r²SCAN predicts that BeMg3S4 in Cm (remark: doubtful) has an electron band mass of 0.48 m0.
HSE gives K2AlH5 in P4/mmm an electron band mass of 0.49 m0.
r²SCAN predicts that SrMg4AsP7 in P1 has an electron band mass of 0.40 m0.
HSE gives AgGaSTe in Cc an electron band mass of 0.14 m0.
r²SCAN predicts that Sn4Si3Ge3 in Cm (remark: doubtful: the gap is so narrow that the bands may be inverted) has an electron band mass of 0.14 m0.
r²SCAN predicts that Al3InSnO8 in Cm has an electron band mass of 0.35 m0.
GLLB-SC predicts that BaSI in Immm has an electron band mass of 0.76 m0.
TASK gives Cd4HgZnSe6 in P3m1 an electron band mass of 0.13 m0.
r2SCAN+D3(BJ) predicts that YTlSe3 in R3m has an electron band mass of 0.22 m0.
r²SCAN gives InGaAlN3 in Cm an electron band mass of 0.18 m0.
r²SCAN predicts that Ga2Al3P2Sb3 in R3m has an electron band mass of 0.22 m0.
TASK predicts that AgBi2PO6 in P2/m has an electron band mass of 1.58 m0.
HSE gives In2GaP3 in R3 an electron band mass of 0.11 m0.
DFT-LDA predicts that HfPtSi in F-43m has an electron band mass of 1.04 m0.
r2SCAN+D3(BJ) predicts that Ca2Ga2S5 in P-3m1 has an electron band mass of 0.23 m0.
r²SCAN gives YAgS2 in P-421m an electron band mass of 0.48 m0.
r²SCAN gives Na3Li3TePo2 in Imm2 an electron band mass of 0.20 m0.
r2SCAN+rVV10 gives YCrF6 in Fm-3m (remark: doubtful) an electron band mass of 1.52 m0.
r²SCAN gives CaAl2TiO6 in R3 (remark: doubtful) an electron band mass of 5.21 m0.
AM05 predicts that Ag2NbAsO6 in P-1 has an electron band mass of 0.70 m0.
r²SCAN predicts that ScAgSSe in R3m has an electron band mass of 0.72 m0.
r²SCAN gives Rb3Cr3TeS5 in Cm (remark: doubtful) an electron band mass of 0.57 m0.
GGA-PBEsol predicts that Sr2PbO4 in I4/mmm has an electron band mass of 0.40 m0.
r²SCAN gives CaBeSi in F-43m an electron band mass of 0.39 m0.
GGA-PBEsol gives Cd3HgZn2Se6 in Cm (remark: doubtful: the gap is so narrow that the bands may be inverted) an electron band mass of 0.03 m0.
r²SCAN predicts that AgGaTe2O8 in C2/m has an electron band mass of 0.37 m0.
GGA-PBEsol gives BaZrAs2O8 in P-3 an electron band mass of 0.60 m0.
r2SCAN+D4 gives AgMg2GaS4 in I-42m an electron band mass of 0.24 m0.
HSE gives AuCuAl2Se4 in I-4 an electron band mass of 0.14 m0.
r²SCAN predicts that RbCu3Se2 in P-3m1 has an electron band mass of 0.45 m0.
r2SCAN+rVV10 gives PdHgF6 in R-3 an electron band mass of 3.03 m0.
r²SCAN gives BeAg2SiTe4 in I-4 an electron band mass of 0.31 m0.